First-principles data

Task: estimate the PET-MAD-S 1.6 (machine-learned potential) result for tetragonal Ga2Y2Ge2N (space group I4/mmm, #139).
Answer: mean atomic volume 18 Å3/atom

Task: estimate the HSE06 result for rhombohedral RbCN (space group R3m, #160).
Answer: calculated Eg (direct) 7.274 eV and hole conductivity effective mass (directional harmonic mean) 2.682 m_e

Q: What does PET-OMat-S (machine-learned potential) give for gamma-Ni3Mo?
A: The incompressibility is 226 GPa.

Task: estimate the optB88-vdW result for Zr4TiAl3 (space group Fmmm).
Answer: magnetic moment 0.1 Bohr magnetons per atom

Q: What does PBEsol give for orthorhombic KCO2H (space group Cmcm, #63)?
A: The Debye temperature ΘD from the average sound velocity is 310.2 K.

Task: estimate the r2SCAN result for hexagonal MgCaOS (space group P63mc, #186).
Answer: hole conductivity effective mass (directional harmonic mean) 0.760 m_e

Q: What does HSE06+D3 give for triclinic C8H6O4S2W (space group P-1, #2) (P = 1 GPa)?
A: The distance from oxygen to the furthest atom in its first coordination sphere is 1.148 Å and the relative volume change is -8.360 %.

Q: What does HSE06 give for tetragonal BaSrPt intermetallic (space group P4/nmm, #129) (remark: doubtful: it includes the strain energy of another functional's geometry)?
A: The E_form is -0.6 eV atom⁻¹.

Q: What does MACE-MPA-0 (machine-learned potential) give for W5TiN6 (space group P3m1)?
A: The elastic stiffness c44 is 48.69 GPa, the Poisson's ratio from the Hill-averaged bulk and shear moduli is 0.363, the polycrystalline longitudinal sound velocity is 4.605 km/s, the aggregate shear-wave velocity VS is 2.138 km/s and the Debye temperature ΘD from the average sound velocity is 314.5 K.

Task: estimate the HSE06+D3 result for thiourea phase I (CH4N2S) (P = 4 GPa).
Answer: calculated Eg 4.2 eV

Q: What does PET-OMAD-S (machine-learned potential) give for RhTi7 (space group Fm-3m)?
A: The elastic stiffness c11 is 71.65 GPa, the elastic stiffness c12 is 147.8 GPa and the elastic stiffness c44 is 23.81 GPa.

Task: estimate the PBEsol result for Ca4Au3Sb (space group I4/mmm).
Answer: softest optical mode frequency at q = 0 (negative if unstable) 36.74 cm^-1